Calculated properties

Within DFT (r2SCAN), an O vacancy near the interface of monoclinic HfO2(001) on amorphous SiO2 (0.8 Å into the monoclinic HfO2 from interface 2, at a site bonded to 2 Hf, Fermi level at the VBM of monoclinic HfO2, against O2 molecules) (remark: one site in one model; a lower state of another sort isn't counted; not checked against measurements) is found to have a formation energy, charge state +2 of 0.34 eV. atomic H coadsorbed with a pre-existing F adlayer (13.7 atoms nm⁻²) on Si-terminated NbSi2(10-12) (surface cell area 1.53 nm²) was studied in RPBE//rev-vdW-DF2 (remark: the same calculation in rev-vdW-DF2 missed its lab check on clean surfaces; the surface itself rearranges; may include a further rebuilding of the surface), where its formation energy w.r.t. H2 gas equals -0.11 eV and its change in adsorption energy relative to the clean surface (positive = weaker binding) equals 0.21 eV. the BH adsorbate on Rh(100) was studied in rev-vdW-DF2 (remark: this method missed its lab check; some starts fell apart, so it may be short-lived), where its formation energy w.r.t. BH3(g) + H2(g) equals -2.48 eV. vacant As site near the boundary between HfO2 and GaAs(110) (5.0 Å into the GaAs from interface 1, the upper (110) face of GaAs against HfO2, at a site bonded to 4 Ga, Fermi level at the VBM of GaAs, against grey As) was studied in hybrid DFT (HSE06) (remark: one site in one model; not checked against measurements), where its formation energy, charge state +3 equals 2.98 eV, its formation energy, charge state +2 equals 3.09 eV, its formation energy, charge state +1 equals 2.78 eV, its formation energy, charge state 0 equals 3.58 eV and its formation energy, charge state -1 equals 4.29 eV. Within DFT (r2SCAN), oxygen vacancy near the interface of germanium (001) with Al2O3 (6.0 Å into the amorphous Al2O3 from interface 1, the upper (001) face of Ge against Al2O3, at a site bonded to 3 Al, Fermi level at the VBM of Ge, against O2 molecules) (remark: one site in one model; includes a wider rearrangement of the stack; not converged with the cell's size; a lower structure may be missing; not checked against measurements) is found to have a formation energy, charge state +2 of 2.45 eV. Within r2SCAN+rVV10//rev-vdW-DF2, the CH2C(CH2)N adsorbate on the Hf/N-terminated HfN(100) facet (remark: the same calculation in rev-vdW-DF2 missed its lab check) is found to have an E_form (ref. CH4(g), NH3(g), H2(g)) of 2.01 eV. interstitial hydrogen near the interfaces of a Hf0.5Zr0.5O2/SiO2 bilayer dielectric on Si(001) (0.7 Å into the amorphous SiO2 from interface 1, the upper (001) face of Si against SiO2, bonded to 2 Si at charge +1, bonded to 1 Si at charge -1, Fermi level at the VBM of Si, against H2 molecules) was studied in hybrid DFT (HSE06) (remark: one site in one model; not converged with the cell's size; its depth differs with its charge; not checked against measurements), where its formation energy, charge state -1 equals 2.00 eV. Within hybrid DFT (HSE06), O_i defect in amorphous In-Ga-Zn oxide, cation ratio In:Ga:Zn = 3:2:1 (at a site where it rests at charge 0 as a peroxide ion, with O bonded to In at 2.28 Å, In at 2.43 Å, In at 2.49 Å, and O bonded to In at 2.14 Å, In at 2.20 Å, In at 2.43 Å, Fermi level at the conduction band minimum, against ½O2) (remark: a learned potential made the glass; not checked against measurements, and a related check on crystals missed; one site in one model) is found to have a formation energy of the defect in the 0 charge state of 1.22 eV and a formation energy of the defect in the -2 charge state of -1.45 eV. oxygen vacancy near the a-La2O3/a-SiO2 interface (d = 1.5 Å into a-La2O3 from interface 2, 4 La nearest neighbors, EF − EV(a-La2O3) = 0, O2-molecule chemical potential) was studied in hybrid DFT (HSE06) (remark: one site in one model; a nearby site is lower; a lower state of another sort isn't counted; a lower structure may be missing; not checked against measurements), where its formation energy, charge state +2 equals -0.98 eV. Within rev-vdW-DF2, adsorbed H atom on Si-precovered Ru(10-15), Si precoverage 5.9 × 10¹⁴ cm⁻² (surface cell area 1.35 nm²) (remark: this method missed its lab check on clean surfaces) is found to have a formation energy w.r.t. H2 gas of -0.61 eV and a change in adsorption energy relative to the clean surface (positive = weaker binding) of 0.03 eV. Ir(cod)Cp adsorbed on Ir(111) precovered with 5.6 CO per nm² (1.61 nm² cell, cod: 1,5-cyclooctadiene) was studied in r2SCAN+rVV10//rev-vdW-DF2 (remark: the same calculation in rev-vdW-DF2 missed its lab check on clean surfaces), where its formation energy (against Ir(cod)Cp(g)) equals -1.48 eV and its change in adsorption energy relative to the clean surface (positive = weaker binding) equals 0.08 eV. a Si vacancy near the interface of SiO2 on relaxed Si0.25Ge0.75(001) (1.0 Å into the Si0.25Ge0.75 from interface 1, at a site bonded to 1 Ge + 1 O + 2 Si, Fermi level at the VBM of Si0.25Ge0.75, against Si) was studied in DFT (r2SCAN) (remark: one site in one model; the defect moves or rebonds away from this site; its rebonding leaves an atom further out short of a bond; not converged with the cell's size; not checked against measurements), where its formation energy, charge state -3 equals 4.43 eV. Within DFT (r2SCAN), a vacancy on the C site near the SiO2-on-4H-SiC(11-20) interface (2.3 Å into the 4H-SiC from interface 1, at a site bonded to 4 Si, Fermi level at the VBM of 4H-SiC, against graphite) (remark: one site in one model; not checked against measurements) is found to have a formation energy, charge state +2 of 2.27 eV. Within DFT (r2SCAN), interstitial F in amorphous Ga-Zn oxide (Ga:Zn = 2:1) (at a site where it rests at charge -1 as a fluoride ion, with F bonded to Ga at 2.05 Å, Zn at 2.05 Å, Fermi level at the conduction band minimum, against ½F2) (remark: a learned potential made the glass; not checked against measurements; one site in one model; includes a lasting rearrangement of the glass) is found to have a formation energy of the defect in the -1 charge state of -4.06 eV. interstitial Si near the interface of HfO2/SiO2 on Si(001) (2.6 Å into the amorphous SiO2 from interface 1, the upper (001) face of Si against SiO2, bonded to 2 O at charge +2, bonded to 1 O + 2 Si at charge -2, Fermi level at the VBM of Si, against Si) was studied in DFT (r2SCAN) (remark: one site in one model; not checked against measurements), where its formation energy, charge state +1 equals 2.71 eV. Within hybrid DFT (HSE06), O_i near the a-HfO2/a-InGaZn4O7 interface (on the a-InGaZn4O7 side, 0.5 Å from interface 1, bonds: 2 O at charge +2, 2 Hf and 1 Zn at charge -2, Fermi level at the valence band maximum of a-InGaZn4O7, chemical potential from O2 molecules) (remark: one site in one model; its depth differs with its charge; not checked against measurements) is found to have a formation energy, charge state +2 of -1.56 eV and a formation energy, charge state +1 of 0.08 eV. O_i near the a-Al2O3/a-InGaZn4O7 interface (0.1 Å into a-Al2O3 from interface 1, q = +2: 2 O neighbors, q = -2: 2 Al + 3 Zn neighbors, EF = E_VBM(a-InGaZn4O7), O2 molecule reference) was studied in hybrid DFT (HSE06) (remark: one site in one model; not checked against measurements), where its formation energy, charge state +2 equals -0.04 eV. atomic H adsorbed on Ru/Si-terminated CsCl-type RuSi(110) precovered with 12.3 Si per nm² (surface cell area 0.97 nm²) was studied in r2SCAN+rVV10//rev-vdW-DF2 (remark: the same calculation in rev-vdW-DF2 missed its lab check on clean surfaces), where its formation energy w.r.t. H2 gas equals -0.48 eV and its change in adsorption energy relative to the clean surface (positive = weaker binding) equals -0.20 eV. Within DFT (r2SCAN), Cl_i in a-In-Ga-O (In:Ga = 1:5) (site mean, EF set to the CBM, μ = ½E(Cl2)) (remark: a learned potential made the glass; not checked against measurements) is found to have a formation energy of the defect in the -1 charge state of -0.93 eV. Within HISS, hydrogen interstitial near the interface between orthorhombic Hf0.5Zr0.5O2(100) and amorphous Al2O3 (2.1 Å into the amorphous Al2O3 from interface 2, bonded to 1 O at charge +1, bonded to 1 Al at charge -1, Fermi level at the VBM of orthorhombic Hf0.5Zr0.5O2, against H2 molecules) (remark: one site in one model; not checked against measurements) is found to have a formation energy, charge state +1 of -3.91 eV, a formation energy, charge state 0 of 2.49 eV and a formation energy, charge state -1 of 5.28 eV. Within optB88-vdW//rev-vdW-DF2, SiH3SiH2/CoSi(100) (Co/Si termination, acac precoverage 2.6 × 10¹⁴ cm⁻²) (1.56 nm² cell, acac: acetylacetonate) (remark: the same calculation in rev-vdW-DF2 missed its lab check on clean surfaces) is found to have a formation energy w.r.t. SiH4(g) + H2(g) of -0.64 eV. Within DFT (r2SCAN), oxygen vacancy near the a-ZrO2/a-SiO2 interface (d = 4.7 Å into a-ZrO2 from interface 2, 2 Zr nearest neighbors, EF − EV(a-ZrO2) = 0, O2-molecule chemical potential) (remark: one site in one model; not checked against measurements) is found to have a formation energy, charge state +1 of 3.01 eV and a formation energy, charge state 0 of 6.53 eV. Within hybrid DFT (HSE06), F_O in amorphous Ga-Zn oxide (Ga:Zn = 5:1) (site: O, original coordination: 2 Ga (1.84, 1.86 Å) + 1 Zn (2.03 Å), Fermi level: CBM, reference states: ½F2 and ½O2) (remark: a learned potential made the glass; not checked against measurements; one site in one model; it settled at another place or with other bonds) is found to have a formation energy of the defect in the +1 charge state of 0.10 eV. Within RPBE//rev-vdW-DF2, CH3C(CH3)NCH adsorbed on Al-terminated NiAl(100) (remark: the same calculation in rev-vdW-DF2 missed its lab check) is found to have an E_form (ref. CH4(g), NH3(g), H2(g)) of 4.07 eV.